monoclinic HfO₂ (P2₁/c), (S_{O} + S_{O}) complex, charge -1, spin 1/2, on the O site with 3 Hf at a mean 2.08 Å and the O site with 3 Hf at a mean 2.08 Å, about C1 symmetry, nucleus: Hf with 7 O at 2.04 to 2.28 Å, 3.35 Å from the atom with the most spin / HSE06 (remark: hardly checked against measurements for such a metal; the orbital term is left out, and may be large; the isotropic part lacks core polarization) / ¹⁷⁷Hf HFC principal value Aii (lowest in magnitude): -4.85 MHz / intermediate-magnitude principal value of the ¹⁷⁷Hf hyperfine tensor: -8.99 MHz / ¹⁷⁷Hf principal hyperfine coupling constant (largest in magnitude): -10.5 MHz